Relaxed structures from a DFT study of O on As's site near the interface of Al2O3 on As-terminated In0.5Ga0.5As(001)

They can include metastable forms and reference structures, such as a clean host or a free molecule. Learned potentials proposed many of the starting structures, and made any amorphous part.

A periodic cell (Al58As55Ga24H4In24O82, net moment 1 μB), relaxed in r2SCAN:
247
Lattice="11.849 0 0 0 11.7451 0 -0.5169 -0.4714 31.2563" pbc="T T T"
As 0.94 0.742 0.235
As 7.94 2.071 0.246
As 4.135 4.712 0.225
As 8.116 7.737 0.274
As 10.647 4.83 0.417
H 5.249 5.729 0.422
As 0.666 6.501 0.516
As 3.466 9.351 0.639
As 9.598 9.698 0.669
In 11.806 2.755 1.587
In 5.783 8.719 1.584
Ga 2.652 11.465 1.623
In 5.716 2.929 1.713
Ga 8.519 0.005 1.776
Ga 2.619 5.721 1.933
Ga 9.003 5.933 1.88
In 11.688 8.604 1.923
As 4.107 1.285 3.054
As 10.082 1.39 3.14
As 7.383 4.412 3.138
As 4.172 7.205 3.224
As 7.245 10.169 3.24
As 1.41 4.117 3.331
As 1.397 10.137 3.332
As 10.129 7.272 3.547
Ga 8.684 2.831 4.614
Ga 2.849 2.725 4.705
In 5.7 5.71 4.716
Ga 2.803 8.663 4.736
In 5.643 11.631 4.702
In 11.59 11.622 4.701
In 11.708 5.636 4.831
Ga 8.642 8.742 4.798
As 7.311 1.355 6.112
As 1.431 1.294 6.162
As 4.163 4.199 6.199
As 10 4.223 6.221
As 1.456 7.186 6.209
As 7.262 7.221 6.191
As 10.034 10.176 6.223
As 4.124 10.146 6.26
Ga 8.658 -0.102 7.622
In 11.681 2.764 7.633
Ga 2.797 5.707 7.648
In 11.662 8.664 7.645
Ga 2.769 -0.096 7.726
In 5.755 2.759 7.686
Ga 8.615 5.747 7.657
In 5.696 8.621 7.749
As 10.063 1.311 9.079
As 1.382 4.3 9.096
As 10.001 7.218 9.089
As 1.426 10.115 9.13
As 7.3 10.185 9.106
As 4.109 1.438 9.247
As 7.267 4.274 9.181
As 4.16 7.04 9.216
Ga 8.724 2.801 10.517
In 11.567 5.719 10.539
In 5.729 -0.113 10.62
In 11.671 -0.132 10.56
Ga 2.778 8.587 10.558
Ga 8.635 8.688 10.563
Ga 2.761 3.053 10.727
In 5.513 5.423 10.876
O 3.655 4.343 11.914
As 1.392 1.427 12.002
As 7.38 1.396 12.012
As 1.361 7.13 11.979
As 7.237 7.149 12
As 4.178 10.043 11.998
As 10.072 10.144 12.036
As 10.062 4.195 12.052
Ga 2.716 5.475 13.227
Ga 2.809 -0.124 13.282
In 5.805 3.014 13.379
Ga 8.654 5.713 13.402
Ga 8.768 -0.03 13.486
In -0.174 8.636 13.49
In -0.203 2.762 13.616
In 5.757 8.616 13.591
As 4.174 1.361 14.671
As 4.011 6.976 14.778
As 1.444 10.246 14.767
As 9.981 7.136 14.853
As 7.425 10.254 14.871
As 1.426 4.224 15.057
As 7.338 4.42 15.053
As 10.121 1.306 15.163
Ga 2.872 8.775 16.126
In 5.615 -0.167 16.274
Ga 8.793 8.765 16.303
Ga 2.8 2.528 16.36
In 11.558 5.765 16.43
Ga 8.694 2.906 16.465
In 5.519 5.715 16.537
In -0.055 11.48 16.601
As 0.789 7.949 17.442
As 6.571 7.971 17.471
H 8.391 0.299 17.723
As 2.154 0.588 17.747
As 4.557 3.522 17.734
As 4.64 9.589 17.73
As 7.296 1.349 17.758
As 10.676 9.432 17.909
As 10.001 4.519 18.224
H 1.151 7.657 18.885
Al 3.014 3.971 19.42
O 9.629 -0.233 19.716
O 1.414 4.682 19.741
Al -0.16 3.766 19.845
O 6.886 5.917 19.803
O 0.008 1.976 19.937
Al 6.915 7.867 19.874
Al 1.584 1.07 20.046
Al 8.644 5.73 19.952
O 6.939 9.648 20.149
Al 7.473 1.759 20.182
O 4.556 0.368 20.3
O 8.775 7.509 20.379
Al 10.415 1.065 20.478
O 9.142 2.347 20.507
O 3.829 5.181 20.543
Al 8.353 10.681 20.488
O 2.753 2.508 20.621
Al 4.506 1.985 20.739
O 6.108 2.812 20.696
Al 5.667 10.86 20.659
Al 5.483 5.768 20.856
O 7.166 0.185 20.968
Al 2.138 5.858 21.027
O 5.459 7.539 21.064
O 1.155 -0.105 21.252
O 2.644 7.536 21.399
O 11.156 3.877 21.577
O 8.749 4.977 21.585
O 0.394 6.408 21.589
Al 9.856 8.258 21.639
O -0.295 8.912 21.829
O 9.137 9.884 21.859
Al 9.345 3.341 22
Al 4.153 8.336 22.001
O 4.755 10.055 22.017
O 10.512 0.755 22.26
Al 6.184 3.348 22.448
O 6.246 5.15 22.386
Al 1.09 7.872 22.377
Al 0.666 10.423 22.35
O 4.417 2.673 22.482
O 1.995 4.779 22.488
O 7.803 2.574 22.636
Al 0.193 5.004 22.616
Al 2.72 3.215 22.74
Al 7.931 5.915 22.905
O 9.298 7.178 22.971
O 1.947 9.418 23.021
Al 9.745 10.864 23.2
Al 11.42 1.857 23.326
O 1.25 2.431 23.301
Al 4.804 10.992 23.583
O 5.9 0.762 23.733
O 10.109 3.015 23.663
O 4.116 7.734 23.707
O 11.422 10.746 23.803
O 8.487 0.039 24.002
Al 7.484 1.495 24.002
O 3.544 0.527 24.114
O 1.245 7.315 24.077
O 7.101 7.08 24.211
O 6.119 3.168 24.3
O -0.395 5.183 24.305
Al 4.646 1.955 24.428
O 8.32 4.87 24.374
O 6.149 10.028 24.371
O 9.07 9.452 24.512
O 3.232 3.309 24.609
Al 8.823 7.73 24.609
Al 2.592 8.582 24.554
Al 5.407 7.196 24.775
O 3.779 9.979 24.846
Al 9.966 4.307 24.891
O -0.03 1.408 25.007
Al 7.734 10.463 24.958
Al 6.69 4.634 25.104
Al 1.53 2.396 25.207
O 5.128 5.491 25.261
Al 0.829 6.096 25.308
Al -0.126 -0.282 25.389
Al 3.029 -0.289 25.669
O 7.904 1.672 25.8
Al 3.614 4.623 25.804
O 2.486 5.905 25.93
O 9.581 6.979 25.949
O 1.363 10.746 25.929
Al 5.335 9.856 25.99
O 0.985 3.689 26.238
O 2.465 1.309 26.28
O 4.95 1.978 26.254
O 5.341 8.097 26.311
O 2.249 8.443 26.314
O 9.866 3.463 26.439
O 10.324 0.036 26.476
Al 9.537 1.669 26.59
O 7.13 10.259 26.595
Al 6.564 2.33 26.765
O 6.826 4.095 26.752
O 0.309 6.713 26.892
O 4.426 11.117 26.876
Al 10.6 7.546 27.24
O 11.156 9.248 27.263
Al 1.15 9.557 27.337
O 3.521 3.861 27.448
Al 3.508 2.041 27.534
Al 2.154 6.983 27.47
Al 1.107 3.659 27.976
Al 5.216 7.619 28.046
Al 10.636 10.822 27.988
O 3.843 6.526 28.244
Al 9.698 3.709 28.294
Al 7.703 10.017 28.262
O 9.387 1.932 28.361
O 6.907 2.024 28.431
Al 6.762 4.846 28.35
O 6.598 6.581 28.426
O 8.415 8.462 28.38
O 0.476 11.132 28.373
O 1.86 2.134 28.616
Al 4.759 11.219 28.645
O 11.357 4.101 28.686
O 1.688 5.294 28.703
O 1.784 8.446 28.656
O 9.061 11.114 28.723
O 8.472 4.911 28.761
O 10.355 6.753 28.833
O 4.711 9.158 28.78
O 4.462 1.34 28.897
Al 3.624 4.892 28.98
O 6.555 11.172 29.01
Al 8.45 6.857 29.104
Al 8.009 0.806 29.209
O 5.428 4.098 29.221
O 2.984 11.039 29.185
Al 1.56 0.461 29.353
Al -0.081 5.725 29.366
Al 3.067 9.275 29.586
Al 5.676 2.354 29.707
H 9.511 9.439 30.499

A periodic cell (Al58As55Ga24H4In24O82, charge +1), relaxed in r2SCAN:
247
Lattice="11.849 0 0 0 11.7451 0 -0.5169 -0.4714 31.2563" pbc="T T T"
As 0.918 0.718 0.227
As 4.107 4.673 0.213
As 7.928 2.055 0.257
As 8.096 7.717 0.267
As 10.61 4.795 0.409
H 5.209 5.695 0.44
As 0.632 6.46 0.505
As 3.447 9.323 0.633
As 9.574 9.678 0.663
In 11.771 2.722 1.571
In 5.768 8.696 1.56
Ga 2.624 11.432 1.608
In 5.691 2.902 1.692
Ga 8.488 -0.022 1.761
Ga 2.583 5.669 1.911
Ga 8.978 5.907 1.869
In 11.662 8.568 1.896
As 4.08 1.256 3.034
As 10.048 1.359 3.127
As 7.353 4.386 3.124
As 4.151 7.153 3.181
As 7.221 10.14 3.234
As 1.366 4.082 3.324
As 1.368 10.093 3.312
As 10.101 7.252 3.536
Ga 8.645 2.799 4.587
Ga 2.808 2.678 4.671
In 5.688 5.696 4.696
Ga 2.774 8.584 4.673
In 5.618 11.612 4.675
In 11.544 11.571 4.662
In 11.666 5.605 4.813
Ga 8.615 8.716 4.789
As 1.381 1.242 6.125
As 7.285 1.33 6.103
As 4.139 4.162 6.152
As 9.936 4.21 6.203
As 1.425 7.143 6.191
As 7.249 7.192 6.2
As 4.11 10.049 6.173
As 10.004 10.146 6.222
In 11.595 2.715 7.564
In 5.743 2.774 7.646
Ga 2.793 5.654 7.586
In 11.624 8.612 7.625
Ga 2.704 11.485 7.579
Ga 8.629 11.621 7.613
Ga 8.587 5.728 7.687
In 5.687 8.611 7.735
As 4.141 1.2 9.03
As 1.333 4.258 9.03
As 10.007 1.302 9.088
As 10.015 7.173 9.125
As 1.371 10.077 9.111
As 7.296 10.163 9.117
As 7.199 4.278 9.221
As 4.095 7.049 9.17
Ga 2.439 2.458 10.173
Ga 8.672 2.801 10.531
Ga 2.737 8.578 10.548
In 11.592 11.553 10.54
In 11.604 5.688 10.598
Ga 8.661 8.691 10.573
In 5.74 -0.147 10.655
In 5.559 5.65 10.858
As 1.342 1.352 11.996
As 7.259 1.5 12.05
As 1.466 7.054 12.021
As 4.171 10.011 11.991
As 10.033 4.196 12.055
As 7.281 7.221 12.059
As 10.045 10.14 12.082
O 4.428 4.652 12.471
Ga 2.815 -0.165 13.274
Ga 3.01 5.592 13.4
Ga 8.67 5.735 13.433
Ga 8.73 0.052 13.488
In 5.656 3.11 13.51
In -0.125 8.611 13.492
In -0.171 2.843 13.606
In 5.781 8.684 13.645
As 4.112 1.35 14.697
As 1.426 10.278 14.786
As 4.048 7.155 14.946
As 10.003 7.159 14.873
As 7.442 10.322 14.903
As 1.498 4.268 15.043
As 10.133 1.38 15.143
As 7.315 4.483 15.073
Ga 2.859 8.91 16.247
In 5.636 -0.096 16.309
Ga 8.812 8.808 16.32
Ga 2.775 2.55 16.391
In -0.241 5.799 16.437
Ga 8.702 2.967 16.475
In -0.086 -0.213 16.603
In 5.535 5.78 16.618
As 0.792 8 17.48
As 6.6 8.039 17.506
H 8.412 0.358 17.726
As 4.562 3.553 17.721
As 2.137 0.596 17.752
As 7.318 1.41 17.77
As 4.678 9.687 17.8
As 10.673 9.482 17.926
As 10.022 4.547 18.21
H 1.131 7.708 18.927
Al 3.022 3.981 19.424
O 9.622 -0.212 19.721
O 1.419 4.695 19.738
O 6.891 5.934 19.802
O 0.01 1.988 19.937
Al -0.15 3.775 19.85
Al 6.93 7.885 19.902
Al 8.648 5.747 19.958
Al 1.587 1.083 20.055
Al 7.47 1.787 20.209
O 6.949 9.659 20.182
O 4.544 0.379 20.31
O 8.787 7.522 20.385
Al 10.416 1.082 20.485
O 9.146 2.37 20.506
O 3.834 5.192 20.543
Al 8.352 10.704 20.507
O 2.76 2.513 20.586
O 6.088 2.827 20.704
Al 5.657 10.866 20.654
Al 4.494 1.987 20.771
Al 5.488 5.78 20.859
O 7.155 0.205 20.962
Al 2.143 5.87 21.03
O 5.465 7.55 21.07
O 1.158 -0.091 21.26
O 2.648 7.547 21.399
O 11.158 3.896 21.575
O 8.751 4.993 21.587
O 0.397 6.421 21.587
Al 9.862 8.273 21.651
O -0.289 8.925 21.831
O 9.146 9.9 21.867
Al 9.347 3.357 22.005
Al 4.156 8.346 22.008
O 4.752 10.064 22.019
O 10.513 0.774 22.264
O 6.248 5.163 22.389
Al 1.094 7.883 22.38
Al 0.67 10.435 22.356
O 4.402 2.69 22.495
Al 6.177 3.365 22.456
O 1.995 4.797 22.494
O 7.799 2.584 22.626
Al 0.191 5.023 22.619
Al 2.723 3.249 22.798
Al 7.932 5.929 22.914
O 9.301 7.19 22.978
O 1.95 9.427 23.025
Al 9.748 10.876 23.211
Al 11.418 1.871 23.336
O 1.249 2.45 23.319
Al 4.803 11.002 23.584
O 5.899 0.776 23.728
O 10.107 3.031 23.665
O 4.117 7.741 23.711
O 11.425 10.76 23.805
O 8.486 0.052 24.002
Al 7.483 1.508 24.001
O 3.545 0.537 24.122
O 1.245 7.323 24.081
O 7.103 7.095 24.213
O 6.12 3.177 24.303
O -0.394 5.194 24.311
Al 4.648 1.96 24.438
O 8.318 4.88 24.379
O 6.149 10.042 24.374
O 9.073 9.468 24.518
O 3.234 3.324 24.63
Al 8.823 7.745 24.614
Al 2.594 8.591 24.557
Al 5.41 7.207 24.779
O 3.779 9.988 24.849
Al 9.965 4.321 24.898
O -0.04 1.419 25.018
Al 7.733 10.477 24.962
Al 6.691 4.641 25.113
Al 1.519 2.402 25.226
O 5.132 5.502 25.268
Al 0.828 6.107 25.314
Al -0.128 -0.275 25.395
Al 3.028 -0.283 25.673
O 7.903 1.68 25.802
Al 3.621 4.638 25.819
O 2.485 5.914 25.938
O 1.361 10.753 25.931
O 9.581 6.986 25.951
Al 5.335 9.867 25.993
O 2.463 1.315 26.287
O 4.952 1.98 26.261
O 0.979 3.696 26.252
O 5.342 8.108 26.315
O 2.247 8.45 26.316
O 9.864 3.471 26.443
O 10.319 0.04 26.48
Al 9.538 1.676 26.591
O 7.129 10.271 26.598
Al 6.566 2.333 26.773
O 6.822 4.098 26.759
O 0.308 6.717 26.905
O 4.421 11.122 26.884
Al 10.597 7.555 27.241
O 11.154 9.255 27.265
Al 1.147 9.563 27.338
Al 3.508 2.045 27.539
O 3.526 3.865 27.455
Al 2.158 6.994 27.472
Al 1.103 3.66 27.989
Al 5.217 7.627 28.047
Al 10.634 10.828 27.992
O 3.844 6.532 28.249
Al 9.696 3.714 28.298
Al 7.701 10.025 28.264
O 9.384 1.937 28.364
O 6.906 2.035 28.442
Al 6.759 4.849 28.355
O 6.597 6.585 28.423
O 8.408 8.469 28.384
O 0.476 11.136 28.373
O 1.858 2.137 28.626
Al 4.757 11.223 28.65
O 11.353 4.109 28.692
O 1.69 5.297 28.708
O 1.78 8.451 28.658
O 9.061 11.118 28.732
O 8.469 4.917 28.762
O 10.349 6.762 28.834
O 4.711 9.163 28.788
O 4.46 1.344 28.901
Al 3.622 4.897 28.981
O 6.554 11.18 29.013
Al 8.444 6.859 29.093
Al 8.007 0.81 29.209
O 5.426 4.108 29.235
O 2.985 11.043 29.199
Al -0.076 5.741 29.342
Al 1.559 0.462 29.353
Al 3.065 9.277 29.586
Al 5.669 2.36 29.71
H 9.478 9.422 30.491

A periodic cell (Al58As55Ga24H4In24O82, charge +1), relaxed in r2SCAN:
247
Lattice="11.849 0 0 0 11.7451 0 -0.5169 -0.4714 31.2563" pbc="T T T"
As 0.94 0.738 0.243
As 7.952 2.079 0.246
As 4.155 4.732 0.231
As 8.129 7.748 0.278
As 10.668 4.856 0.422
H 5.267 5.755 0.411
As 0.689 6.521 0.513
As 3.48 9.356 0.644
As 9.613 9.711 0.661
In 11.822 2.769 1.573
In 5.808 8.735 1.564
Ga 2.668 11.474 1.615
In 5.742 2.954 1.702
Ga 8.535 0.022 1.763
Ga 2.643 5.74 1.927
Ga 9.025 5.954 1.882
In 11.712 8.628 1.906
As 4.125 1.309 3.033
As 10.102 1.405 3.134
As 7.415 4.426 3.141
As 4.2 7.225 3.217
As 7.265 10.187 3.229
As 1.437 4.127 3.314
As 1.417 10.151 3.334
As 10.157 7.299 3.539
Ga 8.719 2.847 4.612
Ga 2.865 2.729 4.687
In 5.733 5.732 4.699
Ga 2.828 8.672 4.722
In 11.613 11.645 4.692
In 5.672 11.671 4.665
In 11.748 5.659 4.79
Ga 8.673 8.774 4.777
As 7.335 1.375 6.106
As 1.449 1.313 6.17
As 4.189 4.209 6.171
As 10.083 4.233 6.207
As 1.48 7.191 6.202
As 7.305 7.243 6.17
As 4.135 10.202 6.221
As 10.061 10.199 6.218
Ga 8.688 -0.073 7.608
Ga 2.802 5.67 7.61
Ga 8.721 5.786 7.583
In 11.694 8.684 7.625
Ga 2.78 -0.082 7.728
In -0.105 2.789 7.68
In 5.744 2.755 7.662
In 5.741 8.713 7.658
As 10.075 1.336 9.087
As 7.387 4.251 9.058
As 4.111 7.165 9.088
As 10.056 7.236 9.088
As 1.436 10.127 9.14
As 7.345 10.203 9.096
As 1.49 4.284 9.179
As 4.138 1.435 9.259
In 5.936 5.916 10.387
Ga 8.744 2.809 10.544
In 11.616 5.721 10.532
Ga 8.726 8.756 10.548
In -0.169 -0.115 10.555
In 5.753 -0.127 10.602
Ga 2.769 8.607 10.594
Ga 2.869 2.998 10.843
As 1.392 1.411 12.027
As 7.29 1.474 12.01
As 10.093 4.2 12.044
As 1.434 7.059 12.007
As 4.188 10.05 11.996
As 7.355 7.263 12.053
As 10.093 10.188 12.061
O 3.813 4.071 12.222
Ga 2.761 -0.18 13.29
Ga 2.793 5.376 13.308
In 5.546 2.946 13.415
Ga 8.663 5.665 13.401
Ga 8.711 0.013 13.485
In -0.177 8.576 13.479
In -0.208 2.75 13.633
In 5.721 8.627 13.616
As 4.079 1.261 14.747
As 4.011 6.963 14.797
As 1.398 10.206 14.769
As 9.96 7.104 14.857
As 7.407 10.256 14.872
As 7.223 4.4 14.965
As 1.404 4.196 15.098
As 10.082 1.312 15.161
Ga 2.838 8.761 16.133
In 5.611 -0.197 16.323
Ga 8.775 8.751 16.295
Ga 2.745 2.498 16.413
Ga 8.613 2.901 16.429
In 11.535 5.75 16.454
In 5.499 5.704 16.562
In -0.099 11.465 16.602
As 0.764 7.935 17.451
As 6.568 7.954 17.471
H 8.389 0.321 17.724
As 4.539 3.507 17.724
As 4.614 9.548 17.729
As 2.115 0.531 17.755
As 7.27 1.347 17.777
As 10.643 9.415 17.904
As 9.958 4.497 18.206
H 1.123 7.657 18.897
Al 2.998 3.956 19.419
O 9.617 -0.243 19.71
O 1.393 4.67 19.731
Al -0.179 3.752 19.838
O 6.861 5.912 19.8
O -0.01 1.966 19.929
Al 6.899 7.861 19.881
Al 1.563 1.056 20.046
Al 8.617 5.722 19.951
O 6.924 9.645 20.145
Al 7.454 1.755 20.213
O 4.558 0.349 20.293
O 8.758 7.499 20.378
Al 10.4 1.056 20.48
O 9.128 2.34 20.504
O 3.81 5.172 20.534
Al 8.346 10.671 20.489
O 2.744 2.478 20.561
O 6.074 2.797 20.702
Al 5.667 10.854 20.689
Al 4.477 1.959 20.754
Al 5.461 5.764 20.858
O 7.164 0.174 20.985
Al 2.121 5.848 21.023
O 5.442 7.536 21.064
O 1.141 -0.112 21.261
O 2.63 7.524 21.4
O 11.135 3.877 21.565
O 8.727 4.968 21.58
O 0.379 6.401 21.584
Al 9.845 8.245 21.642
O -0.306 8.902 21.832
O 9.126 9.871 21.858
Al 9.329 3.335 21.998
Al 4.135 8.329 22.008
O 4.745 10.046 22.03
O 10.498 0.748 22.26
O 6.224 5.143 22.385
Al 1.079 7.861 22.381
Al 0.655 10.413 22.355
O 4.38 2.666 22.483
Al 6.157 3.342 22.451
O 1.976 4.772 22.486
O 7.781 2.565 22.625
Al 0.172 4.999 22.612
Al 2.708 3.231 22.807
Al 7.913 5.907 22.906
O 9.286 7.164 22.971
O 1.938 9.406 23.023
Al 9.731 10.848 23.204
Al 11.403 1.845 23.333
O 1.234 2.427 23.321
Al 4.79 10.982 23.596
O 5.885 0.757 23.727
O 10.094 3.009 23.657
O 4.103 7.724 23.712
O 11.41 10.739 23.804
O 8.474 0.028 24.001
Al 7.473 1.484 23.996
O 3.533 0.519 24.127
O 1.232 7.303 24.081
O 7.089 7.072 24.21
O 6.099 3.163 24.298
O 11.442 5.173 24.305
Al 4.636 1.942 24.44
O 8.304 4.859 24.37
O 6.138 10.025 24.381
O 9.059 9.443 24.511
O 3.222 3.307 24.629
Al 8.812 7.719 24.61
Al 2.58 8.571 24.559
Al 5.397 7.191 24.779
Al 9.951 4.301 24.888
O 3.766 9.969 24.855
O -0.058 1.399 25.019
Al 7.725 10.455 24.966
Al 6.677 4.625 25.107
Al 1.503 2.382 25.229
O 5.119 5.486 25.269
Al 0.816 6.085 25.313
Al -0.143 -0.297 25.394
Al 3.016 -0.299 25.679
O 7.895 1.667 25.793
Al 3.609 4.622 25.821
O 2.474 5.897 25.936
O 9.571 6.967 25.95
O 1.348 10.738 25.935
Al 5.326 9.849 26
O 2.452 1.301 26.29
O 4.941 1.969 26.262
O 0.968 3.682 26.25
O 5.335 8.089 26.316
O 2.235 8.434 26.319
O 9.856 3.456 26.434
O 10.305 0.018 26.477
Al 9.531 1.659 26.584
O 7.121 10.255 26.603
Al 6.559 2.321 26.766
O 6.819 4.086 26.754
O 0.299 6.7 26.9
O 4.416 11.111 26.884
Al 10.59 7.537 27.24
O 11.146 9.238 27.266
Al 1.137 9.548 27.343
Al 3.499 2.032 27.543
O 3.513 3.852 27.457
Al 2.145 6.976 27.474
Al 1.098 3.651 27.989
Al 5.211 7.611 28.05
Al 10.623 10.811 27.991
O 3.836 6.519 28.246
Al 9.691 3.701 28.285
Al 7.693 10.011 28.27
O 9.381 1.924 28.356
O 6.902 2.014 28.431
Al 6.757 4.837 28.352
O 6.592 6.572 28.436
O 8.405 8.456 28.384
O 0.462 11.122 28.381
O 1.852 2.126 28.626
O 11.347 4.095 28.693
O 1.681 5.284 28.712
O 1.775 8.437 28.663
O 9.053 11.106 28.733
Al 4.752 11.213 28.651
O 8.466 4.9 28.765
O 10.345 6.748 28.837
O 4.705 9.15 28.784
O 4.455 1.333 28.906
Al 3.618 4.887 28.983
O 6.548 11.167 29.02
Al 8.444 6.85 29.102
Al 8.007 0.801 29.207
O 5.424 4.088 29.223
O 2.975 11.031 29.188
Al 1.551 0.451 29.354
Al -0.09 5.721 29.365
Al 3.061 9.267 29.585
Al 5.673 2.346 29.704
H 9.52 9.443 30.489

A periodic cell (Al58As55Ga24H4In24O82, charge +1), relaxed in r2SCAN:
247
Lattice="11.849 0 0 0 11.7451 0 -0.5169 -0.4714 31.2563" pbc="T T T"
As 0.954 0.714 0.238
As 7.964 2.055 0.249
As 4.153 4.684 0.22
As 8.14 7.72 0.27
As 10.668 4.815 0.415
H 5.262 5.707 0.417
As 0.688 6.484 0.512
As 3.49 9.33 0.637
As 9.624 9.68 0.654
In -0.018 2.737 1.569
In 5.816 8.699 1.553
Ga 2.676 11.444 1.612
In 5.752 2.909 1.704
Ga 8.543 -0.014 1.756
Ga 2.643 5.692 1.916
Ga 9.029 5.915 1.874
In 11.713 8.589 1.906
As 4.137 1.267 3.038
As 10.117 1.363 3.118
As 7.424 4.386 3.136
As 4.209 7.172 3.191
As 7.278 10.141 3.218
As 1.441 4.089 3.314
As 1.427 10.111 3.322
As 10.157 7.258 3.535
Ga 8.743 2.804 4.596
Ga 2.882 2.7 4.683
In 5.737 5.689 4.691
Ga 2.838 8.615 4.689
In 5.68 11.608 4.663
In 11.619 11.602 4.677
In 11.743 5.616 4.791
Ga 8.671 8.726 4.778
As 1.464 1.265 6.142
As 7.372 1.313 6.07
As 4.196 4.182 6.176
As 10.086 4.188 6.21
As 1.479 7.163 6.183
As 7.31 7.187 6.171
As 4.164 10.089 6.196
As 10.075 10.15 6.208
In 5.812 2.721 7.606
Ga 2.809 5.678 7.607
Ga 8.705 5.725 7.599
In 11.692 8.635 7.627
Ga 2.793 11.556 7.637
Ga 8.714 11.624 7.6
In -0.067 2.759 7.658
In 5.737 8.601 7.7
As 4.206 1.277 9.088
As 10.113 1.306 9.063
As 7.356 4.235 9.075
As 10.075 7.161 9.091
As 1.442 10.096 9.121
As 7.368 10.126 9.07
As 1.547 4.243 9.164
As 4.135 7.069 9.163
Ga 8.755 2.784 10.482
In 11.635 5.63 10.535
Ga 8.677 8.635 10.537
In -0.117 -0.105 10.554
Ga 3.106 2.891 10.618
In 5.613 5.453 10.611
Ga 2.808 8.613 10.57
In 5.793 11.56 10.559
O 4.468 3.854 11.604
As 7.366 1.395 11.956
As 1.491 1.486 11.966
As 10.049 4.197 12.04
As 7.211 7.12 11.974
As 1.314 7.179 11.99
As 4.176 10.078 11.995
As 10.061 10.18 12.001
In 5.638 2.902 13.237
Ga 2.761 -0.131 13.292
Ga 8.621 5.706 13.393
Ga 8.746 -0.006 13.455
In 5.754 8.654 13.543
In 11.591 8.687 13.511
In -0.178 2.789 13.557
Ga 2.287 6.006 13.849
As 4.094 1.355 14.694
As 1.387 10.273 14.788
As 7.391 10.292 14.849
As 7.184 4.407 14.922
As 9.908 7.157 14.864
As 4.016 7.178 14.966
As 10.101 1.356 15.107
As 1.266 4.253 15.21
In 5.614 -0.113 16.284
Ga 8.741 8.814 16.303
Ga 2.817 8.942 16.282
Ga 2.789 2.561 16.41
Ga 8.594 2.922 16.37
In 11.413 5.841 16.545
In -0.123 -0.205 16.596
In 5.513 5.733 16.578
As 0.725 8.016 17.497
As 6.553 8.015 17.491
H 8.399 0.348 17.703
As 2.104 0.602 17.735
As 4.56 3.55 17.736
As 7.289 1.383 17.76
As 4.66 9.686 17.807
As 10.606 9.502 17.911
As 9.923 4.497 18.242
H 1.043 7.739 18.952
Al 2.999 3.976 19.426
O 9.599 -0.207 19.721
O 1.393 4.691 19.733
Al -0.18 3.775 19.849
O 6.856 5.93 19.805
O -0.01 1.988 19.933
Al 6.9 7.875 19.897
Al 1.569 1.083 20.044
Al 8.609 5.735 19.97
Al 7.453 1.776 20.206
O 6.93 9.651 20.166
O 4.526 0.369 20.305
O 8.758 7.512 20.387
Al 10.399 1.081 20.488
O 9.124 2.363 20.511
O 3.808 5.188 20.543
Al 8.335 10.694 20.501
O 2.747 2.501 20.557
O 6.069 2.812 20.705
Al 5.639 10.857 20.651
Al 4.472 1.974 20.777
Al 5.458 5.78 20.869
O 7.136 0.194 20.958
Al 2.119 5.865 21.03
O 5.438 7.55 21.07
O 1.141 -0.098 21.244
O 2.627 7.542 21.397
O 11.135 3.894 21.576
O 8.723 4.984 21.596
O 0.377 6.416 21.589
Al 9.843 8.264 21.648
O -0.306 8.92 21.826
O 9.129 9.892 21.862
Al 9.327 3.351 22.011
Al 4.13 8.346 22.011
O 4.738 10.06 22.021
O 10.503 0.772 22.265
Al 0.659 10.431 22.347
O 6.222 5.157 22.393
Al 1.077 7.879 22.38
O 4.376 2.687 22.493
Al 6.159 3.357 22.457
O 1.975 4.792 22.496
O 7.782 2.578 22.631
Al 0.17 5.018 22.623
Al 2.71 3.257 22.831
Al 7.912 5.925 22.92
O 9.29 7.18 22.977
O 1.94 9.423 23.018
Al 9.737 10.864 23.209
Al 11.405 1.867 23.343
O 1.237 2.444 23.329
Al 4.794 10.996 23.587
O 5.887 0.772 23.723
O 10.095 3.028 23.669
O 4.101 7.733 23.711
O 11.417 10.753 23.799
O 8.475 0.042 23.998
Al 7.472 1.498 24.001
O 3.535 0.531 24.127
O 1.229 7.325 24.081
O 7.092 7.095 24.209
O 6.1 3.171 24.303
O 11.444 5.19 24.315
Al 4.639 1.95 24.447
O 8.301 4.875 24.383
O 6.141 10.039 24.375
O 9.067 9.459 24.513
O 3.227 3.318 24.641
Al 8.818 7.736 24.615
Al 2.581 8.588 24.559
Al 5.398 7.2 24.776
O 3.771 9.979 24.848
Al 9.952 4.32 24.903
O -0.054 1.407 25.022
Al 7.728 10.468 24.963
Al 6.677 4.629 25.118
Al 1.505 2.387 25.239
O 5.122 5.496 25.273
Al 0.814 6.111 25.316
Al -0.137 -0.29 25.393
Al 3.022 -0.293 25.678
O 7.897 1.672 25.799
Al 3.611 4.633 25.83
O 2.47 5.904 25.936
O 9.579 6.976 25.949
O 1.355 10.741 25.927
Al 5.331 9.857 25.994
O 2.458 1.304 26.294
O 4.948 1.971 26.266
O 0.97 3.68 26.261
O 5.337 8.098 26.312
O 2.243 8.44 26.319
O 9.856 3.464 26.443
O 10.309 0.025 26.476
Al 9.535 1.666 26.587
O 7.127 10.255 26.598
Al 6.562 2.322 26.777
O 6.819 4.087 26.761
O 0.3 6.715 26.906
O 4.421 11.114 26.882
Al 10.587 7.549 27.249
O 11.152 9.247 27.266
Al 1.144 9.554 27.342
Al 3.505 2.036 27.548
O 3.521 3.856 27.46
Al 2.148 6.982 27.477
Al 1.103 3.652 27.996
Al 5.215 7.614 28.045
Al 10.633 10.82 27.991
O 3.842 6.52 28.243
Al 9.697 3.702 28.298
Al 7.704 10.008 28.263
O 9.387 1.924 28.36
O 6.909 2.017 28.441
Al 6.762 4.842 28.357
O 6.598 6.578 28.428
O 8.423 8.453 28.37
O 0.474 11.13 28.372
O 1.862 2.129 28.632
Al 4.76 11.212 28.649
O 11.353 4.097 28.697
O 1.688 5.289 28.711
O 1.78 8.442 28.662
O 9.061 11.104 28.732
O 8.471 4.905 28.766
O 10.351 6.749 28.841
O 4.713 9.153 28.781
O 4.463 1.333 28.906
Al 3.624 4.889 28.987
O 6.557 11.164 29.013
Al 8.451 6.85 29.102
Al 8.011 0.795 29.209
O 5.432 4.093 29.227
O 2.985 11.031 29.189
Al 1.563 0.451 29.355
Al -0.081 5.725 29.361
Al 3.07 9.267 29.585
Al 5.676 2.349 29.713
H 9.539 9.409 30.483
